Simulation summary

Calculations on H2O* on Br-precovered Mo(321), 7.2 Br nm⁻² (1.11 nm² surface supercell) with rev-vdW-DF2 yield a net Bader charge on the adsorbate of -0.02 e, a work function change on adsorption of -0.08 eV and a highest harmonic wavenumber of the adsorbate of 3549 cm-1. Calculations on SiH2(NHtBu)2 adsorbed on GaN(0001), with OH on three in four of the top Ga atoms and H2O on the rest (intact molecule, surface coverage 0.95 nm^-2) with r2SCAN+rVV10 (remark: the slab has an unscreened polarization field; the surface is metastable, as it has a lower form) yield a net Bader charge on the adsorbate of 0.06 e and a vacuum level shift on adsorption of -0.23 eV. Calculations on SiH2(NEt2)2 adsorbed on bare Pd(111) (intact molecule, surface coverage 0.61 nm^-2) with r2SCAN+rVV10 (remark: at best metastable, as a reacted form is lower in r2SCAN+rVV10) yield a net Bader charge on the adsorbate of 0.17 e and a work function change on adsorption of -0.75 eV. Calculations on adsorbed C2H4 on clean Cu2O(111) (intact molecule, surface coverage 0.81 nm^-2) with r2SCAN+rVV10 yield a net Bader charge on the adsorbate of -0.01 e and a vacuum level shift on adsorption of -0.36 eV. With rev-vdW-DF2, we obtain for atomic Cl adsorbed on Si-terminated CoSi2(111) precovered with 3.4 (EtCp) per nm² (1.49 nm² surface supercell) (remark: the layer rearranges into a lower form than its reference) a net Bader charge on the adsorbate of -0.72 e, a work function change on adsorption of 0.07 eV and a highest harmonic wavenumber of the adsorbate of 250 cm-1. With rev-vdW-DF2, we obtain for Al(CH3CH(CH2)CH3)3F adsorbed on Al-terminated D0₂₃-ZrAl3(110) a net Bader charge on the adsorbate of -1.03 e, a work function change on adsorption (one adsorbate per 2.45 nm²) of 0.10 eV and a highest harmonic wavenumber of the adsorbate of 3004 cm-1. Calculations on TaF5 adsorbed on Al-terminated Al3Ta(110) precovered with 2.9 I per nm² (1.4 nm² cell) with rev-vdW-DF2 (remark: an adsorbed state may be short-lived) yield a net Bader charge on the adsorbate of -2.27 e, a work function change on adsorption of 0.11 eV and a highest harmonic wavenumber of the adsorbate of 586 cm-1. With r2SCAN+rVV10, we obtain for MoF6 on non-crystalline HfO2 with 6.7 F per nm² (intact molecule, surface coverage 0.84 nm^-2) (remark: one small patch, and a learned potential made the glass; the surface is metastable, as it has a lower form; a bond of the surface opens) a net Bader charge on the adsorbate of -0.61 e and a vacuum level shift on adsorption of 0.81 eV. Calculations on NO adsorbed on single-layer WS2 without a substrate (intact molecule, surface coverage 0.72 nm^-2) with r2SCAN+rVV10 yield a net Bader charge on the adsorbate of -0.01 e, a vacuum level shift on adsorption of -0.02 eV and a magnitude of the adsorbate's Hirshfeld spin moment of 0.98 μB. Calculations on Ru(C6H6)(chd) adsorbed on Al-terminated RuAl(100) precovered with 22.3 Ru per nm² (1.61 nm² cell, chd: 1,3-cyclohexadiene) with rev-vdW-DF2 (remark: the surface itself rearranges; an adsorbate's ring lies on the surface, and has nearly left its metal; it may split as it lands; the search may have missed a lower arrangement of the layer) yield a net Bader charge on the adsorbate of -0.77 e, a work function change on adsorption of -1.07 eV and a highest harmonic wavenumber of the adsorbate of 3082 cm-1. With r2SCAN+rVV10, we obtain for MeOH adsorbed on amorphous Si3N4 with 4.3 F and 4.3 NH per nm² (intact molecule, surface coverage 0.86 nm^-2) (remark: one small patch, and a learned potential made the glass; the surface is metastable, as it has a lower form) a net Bader charge on the adsorbate of -0.03 e and a vacuum level shift on adsorption of -0.46 eV. Calculations on adsorbed SiH3CH3 on the silicon-terminated (111) surface of NiSi2 already bearing 5.2 CH3 per square nanometer (1.15 nm² surface supercell) with rev-vdW-DF2 yield a net Bader charge on the adsorbate of -0.02 e, a work function change on adsorption of 0.01 eV and a highest harmonic wavenumber of the adsorbate of 3020 cm-1. Calculations on SiH2Cl2 on AlN(10-10) capped by one F per surface Al and one H per surface N (intact molecule, surface coverage 1.08 nm^-2) with r2SCAN+rVV10 (remark: at best metastable, as a reacted form is lower in r2SCAN+rVV10) yield a net Bader charge on the adsorbate of 0.04 e and a vacuum level shift on adsorption of -0.63 eV. Calculations on C2H6 at bare θ-TaN(0001) with Ta termination (intact molecule, surface coverage 1.12 nm^-2) with r2SCAN+rVV10 (remark: the surface is metastable, as it has a lower form) yield a net Bader charge on the adsorbate of -0.08 e and a work function change on adsorption of -0.71 eV. Calculations on CHOH adsorbed on Hf/N-terminated HfN(100) with rev-vdW-DF2 yield a net Bader charge on the adsorbate of -0.82 e, a work function change on adsorption (one adsorbate per 1.03 nm²) of -0.10 eV and a highest harmonic wavenumber of the adsorbate of 3611 cm-1. With rev-vdW-DF2, we obtain for HCN* on Si-terminated tetragonal WSi2(112) with N* preadsorbed at 12.1 nm⁻² (1.24 nm² surface supercell) (remark: the surface itself rearranges; the layer rearranges into a lower form than its reference; the layer has a lower arrangement that the search missed; may include a further rebuilding of the surface) a net Bader charge on the adsorbate of -1.89 e, a work function change on adsorption of -0.12 eV and a highest harmonic wavenumber of the adsorbate of 3034 cm-1. With rev-vdW-DF2, we obtain for AlI3 adsorbed on an aluminum-terminated Al3Ti(110) slab precovered with 15.0 fluorine atoms per nm² (1.4 nm² surface supercell) (remark: the surface itself rearranges; it may split as it lands; the layer has a lower arrangement that the search missed; may include a further rebuilding of the surface) a net Bader charge on the adsorbate of 0.08 e, a work function change on adsorption of 1.32 eV and a highest harmonic wavenumber of the adsorbate of 377 cm-1. Calculations on Ti(CH3)Cl3 adsorbed on Al-terminated γ-TiAl(110) precovered with 8.8 CH3 per nm² (1.37 nm² surface supercell) with rev-vdW-DF2 (remark: the surface itself rearranges; the layer has a lower arrangement that the search missed; the search may have missed a lower arrangement of the layer; may include a further rebuilding of the surface; the layer is metastable) yield a net Bader charge on the adsorbate of -1.57 e, a work function change on adsorption of -0.25 eV and a highest harmonic wavenumber of the adsorbate of 3065 cm-1. With rev-vdW-DF2, we obtain for SiH(CH3)3 adsorbed on the (0001) surface of ruthenium precovered with 1.3 hfac per nm² (1.59 nm² cell, hfac: hexafluoroacetylacetonate) (remark: an adsorbed state may be short-lived; it may split as it lands) a net Bader charge on the adsorbate of 0.21 e, a work function change on adsorption of -0.49 eV and a highest harmonic wavenumber of the adsorbate of 3067 cm-1. With rev-vdW-DF2, we obtain for SiH2Cl adsorbed on Si-terminated tetragonal MoSi2(112) precovered with 9.7 CO per nm² (1.24 nm² surface supercell) (remark: the surface itself rearranges; the layer rearranges into a lower form than its reference; an adsorbed state may be short-lived; the layer has a lower arrangement that the search missed; may include a further rebuilding of the surface) a net Bader charge on the adsorbate of 0.06 e, a work function change on adsorption of -0.28 eV and a highest harmonic wavenumber of the adsorbate of 2193 cm-1. With r2SCAN+rVV10, we obtain for N2 on pristine TiN(111) with an outermost Ti layer (intact molecule, surface coverage 1.08 nm^-2) (remark: the slab's magnetism is unchecked; the slab's magnetism is probably much exaggerated) a net Bader charge on the adsorbate of -1.85 e, a work function change on adsorption of 0.05 eV and a magnitude of the adsorbate's Hirshfeld spin moment of 0.02 μB. With rev-vdW-DF2, we obtain for SiH3 on Ru/Si-terminated CsCl-type RuSi(110) precovered with 13.4 O atoms per square nanometre (0.97 nm² surface supercell) (remark: the surface itself rearranges; the layer rearranges into a lower form than its reference; the layer has a lower arrangement that the search missed; may include a further rebuilding of the surface) a net Bader charge on the adsorbate of 0.21 e, a work function change on adsorption of -0.30 eV and a highest harmonic wavenumber of the adsorbate of 2174 cm-1. With rev-vdW-DF2, we obtain for SiH3 adsorbed on a silicon-terminated Mo3Si(110) slab precovered with 14.8 fluorine atoms per nm² (1.35 nm² surface supercell) (remark: the surface itself rearranges; the layer rearranges into a lower form than its reference; the layer has a lower arrangement that the search missed; may include a further rebuilding of the surface) a net Bader charge on the adsorbate of -0.01 e, a work function change on adsorption of -0.28 eV and a highest harmonic wavenumber of the adsorbate of 2195 cm-1. Calculations on PH3/Cu(110), clean surface (intact molecule, surface coverage 0.93 nm^-2) with r2SCAN+rVV10 yield a net Bader charge on the adsorbate of 0.04 e and a work function change on adsorption of -0.57 eV.